{"formula": "Cu2CdPbS2Se2", "sg": "C2", "case": "+3.6% shear strain between [010] and [100]", "xc": "r²SCAN+SOC", "computed band-gap energy [eV]": 0.0}
{"formula": "PdPtSi2TiZr", "sg": "I2_12_12_1, orthorhombic", "xc": "GGA-PBEsol", "remark": "doubtful", "ε(0)": 23}
{"formula": "CsSrBiBr6", "sg": "P312", "xc": "HSE", "computed band-gap energy [eV]": 4.5}
{"formula": "F6O2Rh", "sg": "P-1, triclinic", "case": "8 GPa", "xc": "r²SCAN+D3(BJ)", "lowest optical phonon frequency at Γ (imaginary shown as negative) [cm-1]": 104.2}